DFT results

Within GGA-PBE, BaSrTi2O6 (BST50) (Cm) (remark: doubtful) is found to have a reciprocal of the direction-averaged inverse hole effective mass of 1.504 m_0. Within GGA-PBEsol, BaSrHf2O6 (Pmm2) (biaxially strained by +3% in the (100) plane) (remark: doubtful) is found to have a reciprocal of the direction-averaged inverse hole effective mass of 1.603 m_0. Within mBJ, Zn2MoWO8 (I-4) is found to have a reciprocal of the direction-averaged inverse hole effective mass of 3.485 m_0. Within PW91, a sheet of PbBi2Se4 (+3% uniaxial strain in its plane, at right angles to a shortest lattice vector, other dimensions held) is found to have a reciprocal of the direction-averaged inverse hole effective mass of 0.758 m_0. InAlPSb (P-4m2) was studied in PBEsol+D3(BJ) (remark: doubtful: the gap is so narrow that the bands may be inverted), where its reciprocal of the direction-averaged inverse hole effective mass equals 0.116 m_0. Within PBE+D3, GeSi2N4 (P2_1/m) (biaxially strained by +1.6% in the (001) plane) is found to have a reciprocal of the direction-averaged inverse hole effective mass of 1.078 m_0. Within GGA-PBEsol, AgCrS2 (silver chromium disulfide) (R3m) (+1.5% [1-100] uniaxial strain, lateral dimensions fixed) (remark: doubtful) is found to have a reciprocal of the direction-averaged inverse hole effective mass of 0.774 m_0. Ba2BiTaO6 (Amm2) (on the lattice of Pb2BiTaO6) was studied in LDA (remark: doubtful), where its reciprocal of the direction-averaged inverse hole effective mass equals 0.273 m_0. InGaSe2 (R3m) was studied in PBE+D3(BJ), where its reciprocal of the direction-averaged inverse hole effective mass equals 0.120 m_0, its polycrystalline shear modulus in the Voigt-Reuss-Hill approximation equals 17.29 GPa, its Hill Young's modulus EH equals 43.18 GPa, its elastic modulus C11 equals 75.03 GPa and its elastic modulus C12 equals 21.72 GPa. In2GeSiO7 (Cm) (biaxially strained by +2.4% in the (001) plane) was studied in GGA-PBEsol (remark: doubtful), where its reciprocal of the direction-averaged inverse hole effective mass equals 1.495 m_0. TaSbO5 (I4mm) was studied in GGA-PBEsol (remark: doubtful), where its reciprocal of the direction-averaged inverse hole effective mass equals 1.438 m_0. Within GLLB-SC, KLiTa2O6 (R3) (biaxially strained by +2.4% in the (0001) plane) is found to have a reciprocal of the direction-averaged inverse hole effective mass of 1.796 m_0.